Simulation summary

## amorphous InGaZnO4 of low density (5.53 g/cm³), O atom (bonded to 2 In and 2 Zn at 2.02 to 2.32 Å), defect-free, quenched sample 7
HSE06 on r2SCAN geometries results
remark: such values missed their lab check; a learned potential made the glass
quadrupole coupling C_Q of ¹⁷O: -2.96 MHz